Simulation summary

- CdZn7 (space group Fm-3m): PBEsol density of states within about 0.2 eV of the Fermi energy 0.316 states/eV per atom
- vanadium aluminium carbide (V<sub>2</sub>AlC) (space group R3m): SCAN density of states within about 0.2 eV of the Fermi energy 0.525 states/eV per atom, mean magnitude of the group velocity on the Fermi surface 3.353 10⁵ m/s
- PbCo<sub>2</sub>Mn (space group Fm-3m), same cell size and shape as MnCo<sub>2</sub>Sn: r2SCAN density of states within about 0.2 eV of the Fermi energy 0.455 states/eV per atom, mean magnitude of the group velocity on the Fermi surface 4.988 10⁵ m/s, spin polarisation near the Fermi level 5.85 %, largest atomic spin magnetic moment 3.482 μB
- AgRh<sub>3</sub>Ir<sub>2</sub> (space group P3m1), under uniaxial strain of +0.75% in the [0001] direction: SCAN+rVV10 (remark: doubtful: the cell isn't fully relaxed) density of states within about 0.2 eV of the Fermi energy 1.092 states/eV per atom, energy relative to the unstrained structure 0.738 meV/atom, σ<sub>uniaxial</sub> (tensile > 0) 2.196 GPa
- LiCu<sub>2</sub>Au (space group I-4m2), same cell size and shape as AuCu<sub>2</sub>Mg: r²SCAN+SOC density of states within about 0.2 eV of the Fermi energy 0.276 states/eV per atom, mean magnitude of the group velocity on the Fermi surface 9.466 10⁵ m/s
- Nb<sub>2</sub>PtSe<sub>6</sub> (space group C2/m), external pressure of 3 GPa: GFN1-xTB (tight binding) density of states within about 0.2 eV of the Fermi energy 0.429 states/eV per atom
- Zn<sub>3</sub>Nb<sub>4</sub> (space group P6/mmm), same cell size and shape as Nb<sub>4</sub>Al<sub>3</sub>: mBEEF (remark: doubtful) density of states within about 0.2 eV of the Fermi energy 0.618 states/eV per atom
- Fe4PtNi (space group Cmmm), +1.6% biaxial strain in the (001) plane, other dimensions held: MVS density of states within about 0.2 eV of the Fermi energy 0.879 states/eV per atom, spin polarisation near the Fermi level -69.41 %, largest atomic spin magnetic moment 2.987 μB
- WSnS3Se (space group Pm): LDA density of states within about 0.2 eV of the Fermi energy 0.227 states/eV per atom
- Ga<sub>4</sub>CoMn<sub>3</sub>Y<sub>2</sub> (space group P-4m2): r2SCAN (remark: not the ground state) density of states within about 0.2 eV of the Fermi energy 0.575 states/eV per atom, spin polarisation near the Fermi level -3.57 %, largest atomic spin magnetic moment 3.816 μB
- TaZrSe<sub>2</sub>Te<sub>2</sub> (space group P-3m1), external pressure of 2 GPa: rVV10 density of states within about 0.2 eV of the Fermi energy 0.506 states/eV per atom
- RhVCoSe<sub>4</sub> (space group Cm): r2SCAN density of states within about 0.2 eV of the Fermi energy 0.328 states/eV per atom, spin polarisation near the Fermi level 94.71 %, largest atomic spin magnetic moment 1.749 μB
- Pb<sub>2</sub>In<sub>2</sub>KCs (space group P4mm): HSE06 (remark: doubtful: the k-mesh, or the interpolation on it, may be too coarse) density of states within about 0.2 eV of the Fermi energy 0.104 states/eV per atom
- CdAg<sub>3</sub> (space group Pm-3m): HSE06 density of states within about 0.2 eV of the Fermi energy 0.222 states/eV per atom, mean magnitude of the group velocity on the Fermi surface 16.17 10⁵ m/s
- A15 AuV<sub>3</sub> (space group Pm-3n), biaxially strained by +1.5% in the (111) plane: AM05 density of states within about 0.2 eV of the Fermi energy 1.793 states/eV per atom
- InMo<sub>6</sub>Si (space group P4/mmm): BLYP density of states within about 0.2 eV of the Fermi energy 0.898 states/eV per atom
- A15 triniobium germanide, (111)-plane biaxial strain: -1.5%, cell clamped out of plane: r2SCAN (remark: doubtful: the cells may differ in a second way, such as a distortion that only some of them made, so their differences needn't come from the stated change) density of states within about 0.2 eV of the Fermi energy 1.241 states/eV per atom, energy relative to the unstrained structure 9.167 meV/atom, average in-plane normal stress (+ tensile, − compressive) -6.260 GPa
- AuAgCu<sub>8</sub> (space group P2/m): HSE06 density of states within about 0.2 eV of the Fermi energy 0.222 states/eV per atom, Voigt–Reuss–Hill shear modulus 36.46 GPa, Young's modulus (Voigt–Reuss–Hill average) 99.48 GPa, Voigt-Reuss-Hill Poisson ratio ν<sub>VRH</sub> 0.364, polycrystalline longitudinal elastic wave velocity v<sub>l</sub> 4.115 km/s, v<sub>t</sub> (polycrystal) 1.902 km/s
- dizirconium carbide (Zr<sub>2</sub>C) (space group P-3m1): MS2 density of states within about 0.2 eV of the Fermi energy 0.652 states/eV per atom, mean magnitude of the group velocity on the Fermi surface 3.017 10⁵ m/s
- CuAgSeO<sub>4</sub> (space group I-4), same cell size and shape as AgCuSO<sub>4</sub>: r2SCAN density of states within about 0.2 eV of the Fermi energy 0.228 states/eV per atom
- Al<sub>2</sub>PtIrMg<sub>4</sub> (space group P-6m2): optB88-vdW density of states within about 0.2 eV of the Fermi energy 0.440 states/eV per atom
- TcCs<sub>2</sub>F<sub>6</sub> (space group P-3m1), +2.25% shear deformation between [1-100] and [0001]: PBEsol (remark: doubtful: the average over energy may be far from the value at the Fermi level itself, and can even change the other way) density of states within about 0.2 eV of the Fermi energy 1.816 states/eV per atom
- Pd<sub>2</sub>ZrMg (space group P6<sub>3</sub>/mmc): vdW-DF-cx density of states within about 0.2 eV of the Fermi energy 0.644 states/eV per atom
- Ta7Mo (space group Pmmm): PBEsol density of states within about 0.2 eV of the Fermi energy 1.091 states/eV per atom